DFT results

## HfCl⁺ + OH + 2e⁻ channel in electron ionization of gas-phase HfCl(OH)
r²SCAN-D4//ωB97X-D3(BJ) results
remark: not checked against measurements; the spin-orbit correction may lower a closed shell slightly too much
thermochemical threshold at 0 K: 12.61 eV

## gas-phase electron-impact dissociative ionization SnO(OH)2 + e⁻ → OH⁺ + SnO(OH) + 2e⁻
CCSD(T)//ωB97X-D3(BJ) results
remark: not checked against measurements
thermochemical threshold at 0 K: 16.06 eV

## the gas-phase dissociative electron attachment e⁻ + BH3(PMe3) → BH2(PMe3)⁻ + H
r²SCAN-D4//ωB97X-D3(BJ) results
remark: not checked against measurements
thermochemical threshold at 0 K: 3.88 eV

## gas-phase dissociative ionization e⁻ + TiF4(PMe3) → TiF3(PMe3) + F⁺ + 2 e⁻
B2GP-PLYP-D3(BJ)//ωB97X-D3(BJ) results
remark: not checked against measurements
thermochemical threshold at 0 K: 22.70 eV

## ion-pair production in the gas phase (e + BH2(OH2) → BH(OH2)⁺ + H⁻ + e)
r²SCAN-D4//ωB97X-D3(BJ) results
remark: not checked against measurements; the neutral has a lower form
thermochemical threshold at 0 K: 9.71 eV

## the gas-phase dissociative ionization e⁻ + GeH3(NEt2) → GeH3⁺ + NEt2 + 2 e⁻
r²SCAN-D4//ωB97X-D3(BJ) results
remark: not checked against measurements
thermochemical threshold at 0 K: 10.81 eV

## gas-phase DI channel e⁻ + GeO2 → 2e⁻ + GeO⁺ + O
CCSD(T)//ωB97X-D3(BJ) results
remark: not checked against measurements; a large triples correction
thermochemical threshold at 0 K: 14.04 eV

## electron-induced loss of a singly charged chlorine cation from gas-phase ZrCl3(OCH2CF3) leaving neutral ZrCl2(OCH2CF3) and 2 free electrons
r²SCAN-D4//ωB97X-D3(BJ) results
remark: not checked against measurements
thermochemical threshold at 0 K: 18.03 eV

## gas-phase negative ion formation via e⁻ + InH2(OH) → InH(OH)⁻ + H
CCSD(T)//ωB97X-D3(BJ) results
remark: not checked against measurements
thermochemical threshold at 0 K: 1.18 eV

## RuO(OH)⁺ + OH + 2e⁻ channel in electron ionization of gas-phase RuO(OH)2
CCSD(T)//ωB97X-D3(BJ) results
remark: not checked against measurements; some of this molecule's thresholds have a large triples correction; a ground state's spin is unsure
thermochemical threshold at 0 K: 11.67 eV

## the gas-phase dissociative electron attachment e⁻ + ReO3Me → ReO2Me + O⁻
ωB97M-V//ωB97X-D3(BJ) results
remark: not checked against measurements
thermochemical threshold at 0 K: 4.88 eV

## electron-induced loss of a singly charged oxygen cation from gas-phase HfOF leaving neutral HfF and 2 free electrons
ωB97M-V//ωB97X-D3(BJ) results
remark: not checked against measurements
thermochemical threshold at 0 K: 20.83 eV

## gas-phase dissociative ionization e⁻ + RuCp(dmpd) → Ru(dmpd)⁺ + Cp + 2 e⁻, dmpd: 2,4-dimethylpentadienyl
r²SCAN-D4//ωB97X-D3(BJ) results
remark: not checked against measurements
thermochemical threshold at 0 K: 10.75 eV

## gas-phase dissociative ionization e⁻ + Si(NEt2)(OMe)2 → Si(OMe)2⁺ + NEt2 + 2 e⁻
r²SCAN-D4//ωB97X-D3(BJ) results
remark: not checked against measurements
thermochemical threshold at 0 K: 10.23 eV

## the gas-phase dissociative ionization e⁻ + TiCl3(OiPr) → TiCl3 + OiPr⁺ (rearranged) + 2 e⁻
B2GP-PLYP-D3(BJ)//ωB97X-D3(BJ) results
remark: not checked against measurements
thermochemical threshold at 0 K: 10.04 eV

## gas-phase ion-pair formation e⁻ + SiF(NMe2)3 → Si(NMe2)3⁺ + F⁻ + e⁻
r²SCAN-D4//ωB97X-D3(BJ) results
remark: not checked against measurements
thermochemical threshold at 0 K: 8.54 eV

## the gas-phase ion-pair formation e⁻ + GeCl3(NSi2H6) → GeCl2(NSi2H6)⁺ + Cl⁻ + e⁻
r²SCAN-D4//ωB97X-D3(BJ) results
remark: not checked against measurements
thermochemical threshold at 0 K: 7.86 eV

## the gas-phase ion-pair formation e⁻ + MoCl3(OMe) → MoCl2(OMe)⁺ + Cl⁻ + e⁻
B2GP-PLYP-D3(BJ)//ωB97X-D3(BJ) results
remark: not checked against measurements
thermochemical threshold at 0 K: 7.78 eV

## gas-phase dissociative ionization e⁻ + AlCl2(NHtBu) → AlCl(NHtBu)⁺ (rearranged) + Cl + 2 e⁻
B2GP-PLYP-D3(BJ)//ωB97X-D3(BJ) results
remark: not checked against measurements
thermochemical threshold at 0 K: 11.59 eV

## the gas-phase dissociative ionization e⁻ + SnCp2 → SnCp⁺ + Cp + 2 e⁻
B2GP-PLYP-D3(BJ)//ωB97X-D3(BJ) results
remark: not checked against measurements
thermochemical threshold at 0 K: 7.98 eV

## the gas-phase dissociative electron attachment e⁻ + NEtMe → CH3NCHCH3 + H⁻, parent molecule: ethylmethylaminyl radical
ωB97M-V//ωB97X-D3(BJ) results
remark: not checked against measurements
thermochemical threshold at 0 K: 0.50 eV

## gas-phase negative ion formation via e⁻ + POCl2 → PCl2⁻ + O
PBE0-D3(BJ)//ωB97X-D3(BJ) results
remark: not checked against measurements
thermochemical threshold at 0 K: 3.29 eV

## ion-pair production in the gas phase (e + SnBr2I → SnBrI⁺ + Br⁻ + e)
CCSD(T)//ωB97X-D3(BJ) results
remark: not checked against measurements
thermochemical threshold at 0 K: 7.28 eV

## the gas-phase dissociative ionization e⁻ + BHFCl → BHCl⁺ + F + 2 e⁻
ωB97M-V//ωB97X-D3(BJ) results
remark: not checked against measurements
thermochemical threshold at 0 K: 14.70 eV

## gas-phase ion-pair formation e⁻ + SnMe2(OMe)2 → SnMe(OMe)2⁺ + CH3⁻ + e⁻
ωB97M-V//ωB97X-D3(BJ) results
remark: not checked against measurements
thermochemical threshold at 0 K: 9.87 eV

## gas-phase dissociative electron attachment e⁻ + Al(NMe2) → Al + NMe2⁻
PBE0-D3(BJ)//ωB97X-D3(BJ) results
remark: not checked against measurements
thermochemical threshold at 0 K: 3.20 eV

## the gas-phase ion-pair formation e⁻ + HfCp2(NH2) → HfCp2⁺ + NH2⁻ + e⁻
r²SCAN-D4//ωB97X-D3(BJ) results
remark: not checked against measurements
thermochemical threshold at 0 K: 9.28 eV

## gas-phase dissociative electron attachment e⁻ + AgCl(PMe3) → AgCl⁻ + PMe3
B2GP-PLYP-D3(BJ)//ωB97X-D3(BJ) results
remark: not checked against measurements
thermochemical threshold at 0 K: 0.48 eV

## gas-phase dissociative electron attachment e⁻ + ScCl2(SMe) → ScCl(SMe)⁻ + Cl
PBE0-D3(BJ)//ωB97X-D3(BJ) results
remark: not checked against measurements
thermochemical threshold at 0 K: 4.05 eV

## Ru(OAc)2 + rearranged OAc⁺ + 2e⁻ channel in the electron ionization of gas-phase Ru(OAc)3
ωB97M-V//ωB97X-D3(BJ) results
remark: not checked against measurements
thermochemical threshold at 0 K: 10.98 eV

## gas-phase dissociative ionization e⁻ + Ru(allyl)I(CO) → Ru(allyl)(CO) + I⁺ + 2 e⁻
PBE0-D3(BJ)//ωB97X-D3(BJ) results
remark: not checked against measurements; includes a large, rough spin-orbit shift
thermochemical threshold at 0 K: 13.28 eV

## gas-phase electron-impact dissociative ionization Fe(CO)2 + e⁻ → CO⁺ + Fe(CO) + 2e⁻
PBE0-D3(BJ)//ωB97X-D3(BJ) results
remark: not checked against measurements; a ground state's spin is unsure
thermochemical threshold at 0 K: 15.42 eV